Simulation summary

According to DFT-r2SCAN, B2 C2 Hf3 [R-3m] has an electrical resistivity of a square nanowire 8 nm wide at 300 K (r2SCAN) of 39.7 μΩ·cm.

According to DFT-r2SCAN, LiHfCdB3 [P-3m1] has an electrical resistivity of a square nanowire 8 nm wide at 300 K (r2SCAN) of 26.2 μΩ·cm.

According to DFT-r2SCAN, RuRh3Be16Al4 [P3m1] has an electrical resistivity of a square nanowire 8 nm wide at 300 K (r2SCAN) of 44.7 μΩ·cm.

According to DFT-r2SCAN, Mo2 Tc3 V3 [Pmmm] has an electrical resistivity of a square nanowire 8 nm wide at 300 K (r2SCAN) of 19.4 μΩ·cm.

According to DFT-r2SCAN, Ti3Ag3C2 [R-3m] has an electrical resistivity of a square nanowire 8 nm wide at 300 K (r2SCAN) of 30.5 μΩ·cm.

At the DFT-r2SCAN level, DyRe2 [P63/mmc] shows an electrical resistivity of a square nanowire 8 nm wide at 300 K (r2SCAN) of 50.7 μΩ·cm.

At the DFT-r2SCAN level, B4 Nb1 Zr1 [P6/mmm] shows an electrical resistivity of a square nanowire 8 nm wide at 300 K (r2SCAN) of 16.4 μΩ·cm.

At the DFT-r2SCAN level, Ni2 Sb1 Te2 [P6_3/mmc] shows an electrical resistivity of a square nanowire 8 nm wide at 300 K (r2SCAN) of 38.4 μΩ·cm.

At the DFT-r2SCAN level, Ca3 In1 N1 [Pm-3m] shows an electrical resistivity of a square nanowire 8 nm wide at 300 K (r2SCAN) of 32.8 μΩ·cm.

According to DFT-r2SCAN, Pd5 Sm1 Zn2 [I4/mmm] has an electrical resistivity of a square nanowire 8 nm wide at 300 K (r2SCAN) of 29.8 μΩ·cm.

At the DFT-r2SCAN level, Ac1 H2 [Fm-3m] shows an electrical resistivity of a square nanowire 8 nm wide at 300 K (r2SCAN) of 38.5 μΩ·cm.

According to DFT-r2SCAN, Al1 Cu5 Zn4 [R-3m] has an electrical resistivity of a square nanowire 8 nm wide at 300 K (r2SCAN) of 12.4 μΩ·cm.

According to DFT-r2SCAN, AlB2-type VB2 [P6/mmm] has an electrical resistivity of a square nanowire 8 nm wide at 300 K (r2SCAN) of 13.8 μΩ·cm.

According to DFT-r2SCAN, B4 Lu1 [P4/mbm] has an electrical resistivity of a square nanowire 8 nm wide at 300 K (r2SCAN) of 32.9 μΩ·cm.

According to DFT-r2SCAN, PdSn [Pnma] has an electrical resistivity of a square nanowire 8 nm wide at 300 K (r2SCAN) of 24.9 μΩ·cm.

According to DFT-r2SCAN, Ti3RuOs2 [P-3m1] has an electrical resistivity of a square nanowire 8 nm wide at 300 K (r2SCAN) of 28.8 μΩ·cm.